ordered Nb0.8Ta0.2W (P4/mmm) by PBEsol -> N(E) within ~0.2 eV of E_F 0.643 states/eV per atom
NbW5Mo (Fmm2), -1% biaxial strain in the (010) plane by r2SCAN -> N(E) within ~0.2 eV of E_F 0.391 states/eV per atom, energy relative to the unstrained structure 5.265 meV/atom, mean in-plane normal stress in the tension-positive convention -5.377 GPa
Fe2PdTi3 (P4/mmm), +2% (001) biaxial strain by SG4 -> N(E) within ~0.2 eV of E_F 0.827 states/eV per atom, energy relative to the unstrained structure 8.085 meV/atom, mean in-plane normal stress in the tension-positive convention 4.262 GPa
GaY3Zn2 (P-3m1), +2.4% (0001) biaxial strain by LDA -> N(E) within ~0.2 eV of E_F 0.941 states/eV per atom
Au3PS4 (P-43m) by GAM -> N(E) within ~0.2 eV of E_F 0.060 states/eV per atom
Al3CuMo2 (P4/mmm) by PBEsol -> N(E) within ~0.2 eV of E_F 0.549 states/eV per atom
C15 Cr2Ti, at 4 GPa by r2SCAN+rVV10 -> N(E) within ~0.2 eV of E_F 0.492 states/eV per atom
Ba3Zn2Sn4 (C2/m), +2% biaxial strain in the (001) plane by HSE06 -> N(E) within ~0.2 eV of E_F 0.165 states/eV per atom, energy relative to the unstrained structure 6.786 meV/atom, mean in-plane normal stress in the tension-positive convention 1.619 GPa